DFT results

Within r2SCAN+rVV10, Rb3Y3PuS8 [R-3m] is found to have a Vzz at the Rb nucleus of -6.18 ×10²¹ V/m², an asymmetry parameter of the electric field gradient at Rb of 0.43, a magnitude of e²qQ/h at the Rb site of 20.0 MHz, a highest nuclear quadrupole resonance frequency of rubidium of 10.3 MHz, a Vzz at the Y nucleus of 2.57 ×10²¹ V/m² and an asymmetry parameter of the electric field gradient at Y of 0.05.